Computed values

tetragonal GaPd5Mg2Si2 [P4/mbm] by r2SCAN → hyperbolic bandwidth 0.00 eV, average interband ε₂ between 800 and 2500 nm 43